Calculated properties

We ran DFT (r2SCAN) on an O atom (bonded to 1 In and 2 Zn; 3.60 Å from the defect) at an O vacancy (charge 0; the missing O was bonded to 1 Ga and 3 Zn; nearest metals Ga at 1.6 Å, Zn at 1.7 Å, Zn at 2.5 Å, Zn at 2.6 Å and Zn at 3.7 Å) in InGaZnO4 (amorphous, low density, 5.24 g/cm³) (remark: not checked against measurements; a learned potential made the glass; with the core hole its sign may differ) and found that its initial-state O 1s binding-energy shift (relative to its element's mean in the defect-free film) is -0.53 eV and its initial-state O 1s binding-energy shift (relative to the same atom without the defect) is 0.22 eV.